Calculations on TiWSiC3 (space group P3m1, No. 156) with RPA@PBEsol (remark: doubtful: it includes the strain energy of another functional's geometry) yield an E_form of 0.16 eV/atom.

With PET-OMat-S (machine-learned potential), we obtain for Pt4GeSi (space group P4mm) an E_form of -0.44 eV/atom.

Calculations on ordered Sn0.2Si0.8C (space group I-4m2, No. 119) with mBEEF yield an E_form of -0.04 eV/atom.

With SevenNet-0 (machine-learned potential), we obtain for Sr2BaGa (space group P4mm) an E_form of -0.22 eV/atom.

With DFT-PBEsol, we obtain for GaY3O6 (space group R3, No. 146) an E_form of -3.17 eV/atom.

Calculations on AlZr2Mg (space group P4/mmm, No. 123) with vdW-DF-cx (remark: doubtful: it includes the strain energy of another functional's geometry) yield an E_form of -0.19 eV/atom.

With PET-MAD-S 1.6 (machine-learned potential), we obtain for GaAl2BN4 (space group I-4) an E_form of -1.15 eV/atom.

Calculations on SnGaTi4 (space group C2/m, No. 12) with r2SCAN-L (remark: doubtful: it includes the strain energy of another functional's geometry) yield an E_form of -0.32 eV/atom.

Calculations on HgMg2STe2 (space group Imm2, No. 44) with MS2 yield an E_form of -0.75 eV/atom.

With rMS-RPBEl, we obtain for NbHfWO6 (space group P312, No. 149) an E_form of -2.19 eV/atom.

With DFT-HSE06, we obtain for AlGaSrS4 (space group P4/nbm, No. 125) an E_form of -1.47 eV/atom.

Calculations on GaY4As5 (space group Imm2, No. 44) with PET-OMat-S (machine-learned potential) yield an E_form of -0.83 eV/atom.

With DFT-HSE06, we obtain for NbZn2Al (space group P4/mmm) (remark: doubtful: it includes the strain energy of another functional's geometry) an E_form of -0.33 eV/atom.

With TM, we obtain for ordered AuIn0.5Al0.5SSe (space group P1, No. 1) an E_form of -0.40 eV/atom.

Calculations on Ca2PI (space group R-3m, No. 166) with DFT-PBEsol yield an E_form of -1.52 eV/atom.

With optPBE-vdW, we obtain for CoPt2Cu (space group P4/mmm) an E_form of -0.13 eV/atom.

With DFT-HSE06, we obtain for Cr2HfN (space group P4/nmm, No. 129) an E_form of -0.26 eV/atom.

Calculations on Al9Nb2Ta (space group Fmmm, No. 69) with DFT-PBEsol yield an E_form of -0.40 eV/atom.

Calculations on Hf4Se7S (space group Cm) with r2SCAN+rVV10 yield an E_form of -1.58 eV/atom.

Calculations on ordered Al0.6In0.4As (space group Imm2, No. 44) with DFT-PBEsol yield an E_form of -0.33 eV/atom.

With optB88-vdW, we obtain for PdRhY2 (space group Fm-3m, No. 225) (remark: doubtful: it includes the strain energy of another functional's geometry) an E_form of -0.94 eV/atom.

With DFT-PBEsol, we obtain for Li2BiAsO6 (space group C2) an E_form of -1.44 eV/atom.

With SCAN, we obtain for RhCu2In (space group I-4m2) an E_form of -0.13 eV/atom.

With DFT-r2SCAN, we obtain for Pb3Sn2S2Se3 (space group R3m) an E_form of -0.57 eV/atom.

With DFT (LDA), we obtain for LaLuTa2O8 (space group C2) (remark: doubtful: it includes the strain energy of another functional's geometry) an E_form of -3.59 eV/atom.

With DFT-HSE06, we obtain for ordered Ni2Ge0.5Si0.5 (space group P4mm, No. 99) an E_form of -0.41 eV/atom.

Calculations on MoTiCN (space group P-3m1, No. 164) with AM05 (remark: doubtful: it includes the strain energy of another functional's geometry) yield an E_form of -0.87 eV/atom.

Calculations on Cu4AgHf (space group F-43m, No. 216) with DFT-PBEsol yield an E_form of -0.17 eV/atom.

With SevenNet-0 (machine-learned potential), we obtain for NiCo2W (space group I4/mmm, No. 139) an E_form of -0.15 eV/atom.

Calculations on LuAlO3 (space group P21/m) with DFT-r2SCAN yield an E_form of -3.60 eV/atom.

Calculations on Ni2WTi3 (space group P4/mmm, No. 123) with DFT-HSE06 (remark: doubtful: it includes the strain energy of another functional's geometry) yield an E_form of -0.18 eV/atom.

With DFT-HSE06, we obtain for Sc5AlN6 (space group Cmmm) an E_form of -1.90 eV/atom.